First-principles data

1. amorphous InGaZnO4 of low density (4.75 g/cm³), O atom (neighbours Ga at 1.86 Å (which has 4 O), Ga at 1.86 Å (4 O), Zn at 2.03 Å (4 O)), defect-free, quenched sample 3, 1 eV broadening, energy scale calibrated to ZnO's measured peak: r2SCAN with a full core hole (remark: not checked against measurements; a learned potential made the glass) absolute height of the 1st of 2 peaks in the oxygen K-edge absorption spectrum 1.22 Mb, cross section at the 2nd of 2 maxima in the O K-edge NEXAFS 0.48 Mb